## melt-quenched amorphous InGaZnO4 (quench rate 270 K/ps), O atom (bonded to 1 In, 1 Ga and 2 Zn; 2.83 Å from the defect) at an O vacancy holding two H (charge 0; as two H on metals; the missing O was bonded to 2 In and 2 Zn; nearest metals Zn at 1.8 Å, Zn at 2.0 Å, In at 2.2 Å, Ga at 3.4 Å and Ga at 3.5 Å)
r2SCAN results
remark: not checked against measurements; a learned potential made the glass; includes a lasting rearrangement of the glass; with the core hole its sign may differ
initial-state O 1s binding-energy shift (relative to its element's mean in the defect-free film): 0.30 eV
initial-state O 1s binding-energy shift (relative to the same atom without the defect): 0.24 eV